Computed values

formula & symmetry & method & remark & energy of mixing ΔE_mix (reference states: BaCaSnAs2 and BaCaSnP2, both in space group Cmc21) [meV/atom] \\
\hline
orthorhombic BaCaSnAsP & Cmc21, orthorhombic & LDA & doubtful: it includes the strain energy of another functional's geometry & 12.22 \\